Computed values

MnSc2Se4 (Fd-3m, #227) was studied in r²SCAN, where its mean atomic spin moment of manganese including its induced spin density equals 5 μ_B.
Within r²SCAN, Sr2InTaO6 (Fm-3m, #225) is found to have a single-crystal elastic constant C11 of 310 GPa, a single-crystal elastic constant C12 of 94.4 GPa and a single-crystal elastic constant C44 of 74.7 GPa.